| compound | space group | functional | K_0 [GPa] |
|---|---|---|---|
| Al2B2P3N | P3m1 | DFT (PBEsol) | 136 |